Calculated properties

Zr(SeO3)2 (Pa-3, no. 205) was studied in r2SCAN+rVV10, where its volume equals 17 Å³ per atom.